formula & symmetry & case & theory & result & measured \\
\hline
tetragonal Mo$_{5}$V$_{3}$ & P4/mmm & - & SevenNet-0 (machine-learned potential) & elastic stiffness constant C$_{44}$ 2.91 GPa; Poisson's ratio from the Hill-averaged bulk and shear moduli 0.470; aggregate compressional wave velocity V$_{P}$ 5.394 km s⁻¹; transverse elastic wave velocity in the polycrystal 1.287 km s⁻¹; Debye temperature (elastic) 177.8 K & - \\
monoclinic V$_{2}$S$_{5}$ & P2$_{1}$/m & +1% isotropic strain within the (001) plane & r2SCAN+D3(BJ) & a 7.592 angstrom; b-axis length 4.508 angstrom; c lattice constant 8.304 angstrom; theoretical density 3.066 g/cm^3; nearest-neighbor distance averaged over all atoms 2.153 angstrom; shortest bond length from V to its first coordination sphere 2.026 angstrom & unstrained V2S5 (phase not stated): density = 3 g/cm³ (specific gravity) \\
rhombohedral Li$_{2}$NaSbBr$_{6}$ & R-3 & - & HSE06 & CBM effective mass 0.82 m_0 & - \\
D019 GaFe$_{3}$ & P6$_{3}$/mmc & uniaxially strained by +0.8% along [0001] & r2SCAN & lowest ω$_{opt}$(Γ) (< 0 if imaginary) 73.55 cm^-1 & - \\
tetragonal LiO & P4$_{2}$/mnm & uniaxially strained by +0.8% along [100] & BLYP & elastic strain energy 0.013 meV atom⁻¹; applied uniaxial stress (σ > 0 for tension) 0.121 GPa & - \\
tetragonal Pb$_{4}$Sn$_{2}$SiO$_{8}$ & I-4m2 & - & r2SCAN+rVV10 & CBM effective mass 0.46 m_0 & - \\
NiAs-type NbS & - & - & HISS & computed electronic band gap 0.0 eV & - \\
Pd2CuAu & P4/mmm & - & r2SCAN & density of states within about 0.2 eV of the Fermi energy 0.605 states/eV per atom; avg. Fermi velocity v$_{F}$ 4.902 10⁵ m/s & - \\
monoclinic ordered Ti$_{2}$Mo$_{0.5}$W$_{0.5}$Al$_{3}$ & C2/m & - & PBEsol & density of states within about 0.4 eV of the Fermi energy 0.610 states/eV per atom; G$_{VRH}$ 65.79 GPa; Young's modulus E in the Hill approximation 170.8 GPa; highest Gamma-point phonon wavenumber of the calculated cell 364.7 cm^-1; mixing energy relative to Ti$_{2}$MoAl$_{3}$ and Ti$_{2}$WAl$_{3}$ in the Cmmm structure 0.419 meV atom⁻¹; Poisson's ratio from the Hill-averaged bulk and shear moduli 0.298 & - \\
tetragonal ordered LiMg$_{0.5}$Zn$_{0.5}$Sb & P-4m2 & - & BLYP & lowest ω$_{opt}$(Γ) (< 0 if imaginary) 59.93 cm^-1 & - \\
tetragonal AlCdIr$_{2}$ & P4/mmm & - & HSE03 & bulk modulus B$_{0}$ 203 GPa & - \\
GaNbO4 & I-4 & - & r2SCAN & computed E$_{g}$ (direct) 5.634 eV & - \\
SrCO3 & R3m & +1.5% uniaxial strain along [0001], other dimensions held & SevenNet-0 (machine-learned potential) & elastic strain energy 0.452 meV atom⁻¹; applied uniaxial stress (σ > 0 for tension) 0.714 GPa & - \\
tetragonal SbOCl & P4/nmm & - & r2SCAN+D3(BJ) & computed electronic band gap 2.1 eV & - \\
tetragonal ZnLiCsO$_{2}$ & I-4m2 & - & rSCAN & CBM effective mass 0.35 m_0 & - \\
tetragonal ordered CaS$_{0.25}$Se$_{0.75}$ & P4/mmm & - & r2SCAN & computed electronic band gap 2.5 eV & - \\